WAu2S4 (P-42m), +1.5% uniaxial strain parallel to [110]; PET-OMat-S+D3(BJ) (machine-learned potential); strain energy per atom 0.744 meV per atom; uniaxial stress (+ tensile, − compressive) 0.593 GPa
ordered Ga0.75Al0.25P (P3m1), -2% uniaxial strain parallel to [0001]; GFN1-xTB (tight binding); strain energy per atom 3.764 meV per atom; uniaxial stress (+ tensile, − compressive) -2.706 GPa
TiSiC2 (P3m1), under biaxial strain of -1% in the (0001) plane; DFT-LDA; strain energy per atom 2.899 meV per atom; direction-averaged in-plane stress σ_ip (positive for tension) -4.132 GPa
C (carbon) (Fd-3m), -1.5% uniaxial strain parallel to [110]; DFT (PBEsol); strain energy per atom 4.841 meV per atom; uniaxial stress (+ tensile, − compressive) -18.21 GPa